Task: estimate the r2SCAN result for CaFe$_{2}$Si$_{2}$ (I4/mmm).
Answer: formation energy per atom -0.35 eV atom⁻¹

Q: What does PET-OMat-S (machine-learned potential) give for NiIn$_{6}$Bi$_{2}$ (P$\bar{6}$2m)?
A: The formation energy per atom is 0.00 eV atom⁻¹.